Simulation summary

trigonal Sc₂O₂S (scandium oxysulfide) in P3̄m1, -3% axial strain in the [0001] direction by LAK → energy difference ΔE with respect to the unstrained lattice 7.892 meV atom⁻¹, axial stress under uniaxial loading (tensile positive) -6.241 GPa